DFT results

* Cu_Si substitutional defect at the (111) twin boundary of MnP-type NiSi, boundary loaded with 0.88 solute atoms per nm²: RPBE (remark: not checked against measurements; the solute's site lies off the boundary plane) E_seg (best site, relative to the matching site in bulk NiSi, negative if bound) 0.05 eV